DFT results

Formula & Symmetry & System & Functional & Substitutional energy [eV] \\
\hline
trigonal BaLaAu$_2$Zn$_2$ & No. 164 & substitutional indium on the zinc site (In$_{Zn}$), 1 in 8 & PBEsol & -0.08 \\
Ca2SnO4 & Pbam & Zr substituting for Sn, 1 in 4 & r²SCAN & -5.18 \\